DFT results

With r²SCAN, we obtain for FeAl5 in I4/mcm an elongation of the equilibrium shape of 1.07, a flatness of the equilibrium shape of 1, a mean surface energy of the equilibrium shape of 1.37 J/m², a formation energy of a 5 nm particle of 0.063 eV per atom and a sphericity of the equilibrium shape of 0.97.
With r2SCAN+rVV10, we obtain for ordered Mg0.75Cd0.25Se in Pmn21 a bulk modulus of 51 GPa.
Calculations on the (001) surface plane of FeRh5Ga4 intermetallic in P4/mmm with r²SCAN yield a surface energy of 1.64 J/m².
Calculations on In2S2Se in I41/amd (spin-unpolarized) with r²SCAN yield an energy of formation of -0.73 eV per atom.
With r²SCAN, we obtain for the (10-10) surface of Cu2ZrSn in P63/mmc a surface energy of 1.53 J/m².
With r²SCAN, we obtain for Al8C3N4 in R-3m a net moment of 0.00 μB per atom.
Calculations on gadolinium zinc germanide (GdZnGe) in P63/mmc with r2SCAN+rVV10 yield a shear modulus of 63 GPa and a Young's modulus of 152 GPa.
Calculations on the (110) surface plane of lithium lead indium oxide (LiPbInO4) in P4322 with r2SCAN+rVV10 yield a surface energy of 1.06 J/m².
With r²SCAN, we obtain for zirconium niobium boride (ZrNbB3) in Cmcm a shear modulus of 222 GPa and a Young's modulus of 516 GPa.
With HSE06, we obtain for hafnium titanium oxide (Hf2TiO6) in Pbcn a net moment of 0.00 μB per atom.
With r²SCAN, we obtain for the (100) surface of Ga4SnS7 in Pc a surface energy of 0.37 J/m².
Calculations on MgIn2O4 in P4122 with an optimally tuned hybrid (PBE-based) yield a tuned share of exact exchange at short range of 27.0 % and a spread of the Wannier function that it's tuned on of 1.00 Å².
With r2SCAN+U, we obtain for barium manganese oxide (Ba8Mn8O21) in Pm a largest atomic moment of 3.19 μB, a magnetisation of 0.00 T and a lead of parallel spins over the best other order of -71 meV per magnetic atom.
With r²SCAN, we obtain for the (312) surface plane of Ti6AuSn intermetallic in Pm-3 a work function of 3.58 eV.
Calculations on Al31BiGe16S16 in P2 with an optimally tuned hybrid (PBE-based) yield a tuned share of exact exchange at short range of 29.8 % and a spread of the Wannier function that it's tuned on of 3.78 Å².
Calculations on Bi2Te3 in R-3m with the study of doping limits (r2SCAN+rVV10, against HSE06's band edges) yield a n-type doping limit below the conduction-band bottom of -0.02 eV and a p-type doping limit above the valence-band top of -0.15 eV.